Calculated properties

When the reaction Mg-O-H* + SiMe3(NMe2) → Mg-O-SiMe3* + HNMe2 (next cycle's ligand exchange; following O-H* + MgCp2 → O-Mg(C5H5)* + CpH and then O-Mg(C5H5)* + H2O → O-Mg(OH)* + CpH; the grafted Mg is bonded to two O and one OH of the surface) on (101) face of α-cristobalite (SiO2) bearing 4.9 single silanols (≡Si–OH) per square nanometre (in-plane supercell area of 1.63 nm²) is calculated with HSE06-D3(BJ)//r²SCAN+rVV10 with a ωB97M-V cluster correction (remark: r2SCAN+rVV10 missed its lab check on barriers; a higher saddle may lie on the way; the reference surface relaxed to a lower form; the saddle covers only part of the step; the starting fragment isn't quite the equation's), the activation barrier (from the adsorbed state) is 0.52 eV and the transition-state energy (relative to the separated reactants) is -0.46 eV.